Computed values

r2SCAN predicts that the (001) surface plane of AlLiGe$_{2}$P$_{4}$ (I$\bar{4}$) has a surface energy γ of 0.8 J/m2.